First-principles data

Formula & Symmetry & Functional & Result \\
\hline
CsMnBr$_{3}$ (cesium manganese bromide) & P6$_{3}$/mmc & r2SCAN+U+rVV10 & rms vibrational amplitude of cesium along a single axis at T = 0 K 0.054 angstrom; rms vibrational amplitude of manganese along a single axis at T = 0 K 0.053 angstrom; rms vibrational amplitude of bromine along a single axis at T = 0 K 0.052 angstrom \\
MnHf$_{4}$P$_{6}$O$_{24}$ & R$\bar{3}$ & r2SCAN+U & rms vibrational amplitude of manganese along a single axis at T = 0 K 0.053 angstrom; rms vibrational amplitude of hafnium along a single axis at T = 0 K 0.029 angstrom; rms vibrational amplitude of phosphorus along a single axis at T = 0 K 0.039 angstrom; rms vibrational amplitude of oxygen along a single axis at T = 0 K 0.061 angstrom \\
MgEuH$_{4}$ & Cmc2$_{1}$ & DFT (r2SCAN) & rms vibrational amplitude of europium along a single axis at T = 0 K 0.040 angstrom; rms vibrational amplitude of magnesium along a single axis at T = 0 K 0.057 angstrom; rms vibrational amplitude of hydrogen along a single axis at T = 0 K 0.146 angstrom \\
Fe$_{5}$K$_{7}$S$_{10}$ & C2/c & r2SCAN+rVV10 & rms vibrational amplitude of potassium along a single axis at T = 0 K 0.066 angstrom; rms vibrational amplitude of iron along a single axis at T = 0 K 0.048 angstrom; rms vibrational amplitude of sulfur along a single axis at T = 0 K 0.059 angstrom \\